Task: estimate the r2SCAN meta-GGA result for Ga2RuCa6 (P-62m).
Answer: PDOS(E_F) of calcium 3d orbitals per eV per atom of Ca 0.30, PDOS(E_F) of ruthenium 4d orbitals per eV per atom of Ru 0.27, PDOS(E_F) of gallium 4s orbitals per eV per atom of Ga 0.030 and PDOS(E_F) of gallium 4p orbitals per eV per atom of Ga 1.13

Q: What does r2SCAN meta-GGA give for Sc2Ni3Pt3 (Pmmm)?
A: The PDOS(E_F) of scandium 3d orbitals per eV per atom of Sc is 0.16, the PDOS(E_F) of nickel 3d orbitals per eV per atom of Ni is 0.86 and the PDOS(E_F) of platinum 5d orbitals per eV per atom of Pt is 0.31.

Task: estimate the r2SCAN meta-GGA result for Sn3ZrLa4 (I4/mcm).
Answer: PDOS(E_F) of lanthanum 5d orbitals per eV per atom of La 0.80, PDOS(E_F) of lanthanum 4f orbitals per eV per atom of La 0.086, PDOS(E_F) of zirconium 4d orbitals per eV per atom of Zr 0.90, PDOS(E_F) of tin 5s orbitals per eV per atom of Sn 0.011 and PDOS(E_F) of tin 5p orbitals per eV per atom of Sn 0.13

Task: estimate the r2SCAN meta-GGA result for Hf3Pd2Zn4 (C2/m).
Answer: PDOS(E_F) of hafnium 5d orbitals per eV per atom of Hf 0.88, PDOS(E_F) of palladium 4d orbitals per eV per atom of Pd 0.18 and PDOS(E_F) of zinc 3d orbitals per eV per atom of Zn 0.013

Q: What does r2SCAN meta-GGA give for Zn6Ca5 (Cmmm)?
A: The PDOS(E_F) of calcium 3d orbitals per eV per atom of Ca is 0.81 and the PDOS(E_F) of zinc 3d orbitals per eV per atom of Zn is 0.006.

Task: estimate the r2SCAN meta-GGA result for Fe5Co2 (I4/mmm).
Answer: PDOS(E_F) of iron 3d orbitals per eV per atom of Fe 0.37 and PDOS(E_F) of cobalt 3d orbitals per eV per atom of Co 0.28

Task: estimate the r2SCAN meta-GGA result for AuAg2MgBa (Imm2).
Answer: PDOS(E_F) of barium 5d orbitals per eV per atom of Ba 0.84, PDOS(E_F) of silver 4d orbitals per eV per atom of Ag 0.037 and PDOS(E_F) of gold 5d orbitals per eV per atom of Au 0.056

Task: estimate the r2SCAN+rVV10 result for Bi2Ca5As2 (Cmce).
Answer: PDOS(E_F) of calcium 3d orbitals per eV per atom of Ca 0.15, PDOS(E_F) of bismuth 6s orbitals per eV per atom of Bi 0.010, PDOS(E_F) of bismuth 6p orbitals per eV per atom of Bi 1.00, PDOS(E_F) of arsenic 4s orbitals per eV per atom of As 0.006 and PDOS(E_F) of arsenic 4p orbitals per eV per atom of As 0.25

Q: What does r2SCAN+rVV10 give for Ba5Ga2As6 (Pbam)?
A: The PDOS(E_F) of barium 5d orbitals per eV per atom of Ba is 0.027, the PDOS(E_F) of gallium 4s orbitals per eV per atom of Ga is 0.019, the PDOS(E_F) of gallium 4p orbitals per eV per atom of Ga is 0.010, the PDOS(E_F) of arsenic 4s orbitals per eV per atom of As is 0.004 and the PDOS(E_F) of arsenic 4p orbitals per eV per atom of As is 0.064.

Q: What does r2SCAN meta-GGA give for Y5LaSe6 (C2/m)?
A: The PDOS(E_F) of lanthanum 5d orbitals per eV per atom of La is 0.90, the PDOS(E_F) of lanthanum 4f orbitals per eV per atom of La is 0.25, the PDOS(E_F) of yttrium 4d orbitals per eV per atom of Y is 0.84 and the PDOS(E_F) of selenium 4p orbitals per eV per atom of Se is 0.079.

Q: What does r2SCAN meta-GGA give for Mg4Pt5Sn6 (R3m)?
A: The PDOS(E_F) of platinum 5d orbitals per eV per atom of Pt is 0.21, the PDOS(E_F) of tin 5s orbitals per eV per atom of Sn is 0.062 and the PDOS(E_F) of tin 5p orbitals per eV per atom of Sn is 0.54.

Task: estimate the r2SCAN meta-GGA result for LaPtSnSi (P21/m).
Answer: PDOS(E_F) of lanthanum 5d orbitals per eV per atom of La 0.48, PDOS(E_F) of lanthanum 4f orbitals per eV per atom of La 0.10, PDOS(E_F) of platinum 5d orbitals per eV per atom of Pt 0.15, PDOS(E_F) of tin 5s orbitals per eV per atom of Sn 0.029, PDOS(E_F) of tin 5p orbitals per eV per atom of Sn 0.30 and PDOS(E_F) of silicon 3p orbitals per eV per atom of Si 0.20

Q: What does r2SCAN meta-GGA give for ZnPd2Ti2 (P4/mbm)?
A: The PDOS(E_F) of titanium 3d orbitals per eV per atom of Ti is 0.91, the PDOS(E_F) of palladium 4d orbitals per eV per atom of Pd is 0.12 and the PDOS(E_F) of zinc 3d orbitals per eV per atom of Zn is 0.009.

Task: estimate the r2SCAN meta-GGA result for InRuLa3 (P-1).
Answer: PDOS(E_F) of lanthanum 5d orbitals per eV per atom of La 0.74, PDOS(E_F) of lanthanum 4f orbitals per eV per atom of La 0.085, PDOS(E_F) of ruthenium 4d orbitals per eV per atom of Ru 0.41, PDOS(E_F) of indium 5s orbitals per eV per atom of In 0.030 and PDOS(E_F) of indium 5p orbitals per eV per atom of In 0.56

Q: What does r2SCAN meta-GGA give for Cu4PdEr (F-43m)?
A: The PDOS(E_F) of erbium 5d orbitals per eV per atom of Er is 1.35, the PDOS(E_F) of palladium 4d orbitals per eV per atom of Pd is 0.14 and the PDOS(E_F) of copper 3d orbitals per eV per atom of Cu is 0.17.

Task: estimate the r2SCAN meta-GGA result for In4Rh2La (Pnma).
Answer: PDOS(E_F) of lanthanum 5d orbitals per eV per atom of La 0.81, PDOS(E_F) of lanthanum 4f orbitals per eV per atom of La 0.090, PDOS(E_F) of rhodium 4d orbitals per eV per atom of Rh 0.61, PDOS(E_F) of indium 5s orbitals per eV per atom of In 0.051 and PDOS(E_F) of indium 5p orbitals per eV per atom of In 0.44